{"formula": "KIrF6", "sg": "No. 166", "xc": "r2SCAN meta-GGA", "formation energy per atom [eV atom⁻¹]": -2.1}
{"formula": "CoAgNi5", "sg": "R3m", "xc": "r2SCAN meta-GGA", "formation energy per atom [eV atom⁻¹]": 0.2}
{"formula": "C11H7N", "sg": "No. 4", "case": "under biaxial strain of +0.75% in the (001) plane", "xc": "r2SCAN50", "calculated E_gap [eV]": 5.7}
{"formula": "Nb2Co2GeGa", "sg": "No. 26", "xc": "GGA-PBEsol", "atomic volume [Å3/atom]": 14}
{"formula": "CaPb2Te3", "sg": "P-3m1", "xc": "SCAN+rVV10", "formation energy per atom [eV atom⁻¹]": -0.8}
{"formula": "TaSnSi6C4Ge4", "sg": "No. 38", "xc": "GGA-PBEsol", "formation energy per atom [eV atom⁻¹]": 0.3}
{"formula": "Cu3Pt2Ni", "sg": "No. 156", "xc": "GGA-PBEsol", "atomic volume [Å3/atom]": 13}
{"formula": "SnGe2O3", "sg": "No. 11", "xc": "MACE-MPA-0 (machine-learned potential)", "remark": "doubtful: it includes the strain energy of another functional's geometry", "formation energy per atom [eV atom⁻¹]": -1.2}
{"formula": "Y3HfN4", "sg": "No. 65", "xc": "GGA-PBEsol", "formation energy per atom [eV atom⁻¹]": -1.9}
{"formula": "Bi3InSe6", "sg": "No. 166", "case": "R-3m chemical order, 17% hetero-pairs", "xc": "r2SCAN+D3(BJ)", "mass density [g/cm³]": 7.181, "mean nearest-neighbour distance [Å]": 2.843, "lattice parameter a [Å]": 4.096, "length of lattice vector c [Å]": 116.1}
{"formula": "BaPt2Si", "sg": "No. 59", "case": "keeping the BaCo2Si lattice", "xc": "r2SCAN meta-GGA", "average DOS within approximately ±0.2 eV of the Fermi level [states/eV per atom]": 0.351}
{"formula": "ZrNbRu2Co2", "sg": "No. 44", "xc": "r2SCAN+rVV10", "average DOS within approximately ±0.2 eV of the Fermi level [states/eV per atom]": 1.098}
{"formula": "Cr3Sn", "sg": "No. 223", "xc": "PET-OMat-S (machine-learned potential)", "remark": "without LO-TO splitting", "highest-frequency Γ mode without LO–TO splitting [cm⁻¹]": 289}
{"formula": "HfZrMo4O16", "sg": "No. 5", "xc": "r2SCAN meta-GGA", "remark": "doubtful", "hole effective mass (harmonic mean over directions) [m_e]": 2.101}
{"formula": "Sc3CoAg2", "sg": "No. 65", "case": "under biaxial strain of -1.2% in the (001) plane", "xc": "r2SCAN+rVV10", "atomic volume [Å3/atom]": 18}
{"formula": "Ag5Sn", "sg": "No. 155", "xc": "GGA-PBEsol", "atomic volume [Å3/atom]": 18}
{"formula": "Ta2WMoN4", "sg": "No. 156", "xc": "PET-OMAD-S (machine-learned potential)", "formation energy per atom [eV atom⁻¹]": -0.9}
{"formula": "Mn2PtPdNi2", "sg": "P4/mmm", "case": "at 6 GPa", "xc": "DFT-LDA", "atomic volume [Å3/atom]": 12}
{"formula": "Ca3Ag2In", "sg": "No. 123", "xc": "GGA-PBEsol", "remark": "doubtful", "average DOS within approximately ±0.2 eV of the Fermi level [states/eV per atom]": 0.675, "G_VRH [GPa]": 21.51, "elastic stiffness constant C11 [GPa]": 59.88, "elastic stiffness constant C12 [GPa]": 28.52, "polycrystalline Poisson's ratio ν (Hill average)": 0.277, "longitudinal sound speed in the polycrystalline material [km/s]": 3.752}
{"formula": "Mn5B2", "sg": "No. 15", "xc": "GGA-PBEsol", "atomic volume [Å3/atom]": 9}
{"formula": "Ag2HgSnS2Se2", "sg": "No. 5", "xc": "HSE06 hybrid DFT", "calculated E_gap [eV]": 0.6}
{"formula": "YSiTe3", "sg": "No. 162", "xc": "RS-DDH", "calculated E_gap [eV]": 1.5}
{"formula": "S", "sg": "No. 221", "xc": "HISS", "K0 [GPa]": 104, "measured": "S (amorphous, glassy): bulk modulus = 7.9 GPa (273 K)"}
{"formula": "NbReSTe3", "sg": "P3m1", "xc": "r2SCAN+SOC", "remark": "doubtful: it includes the strain energy of another functional's geometry", "formation energy per atom [eV atom⁻¹]": -0.2}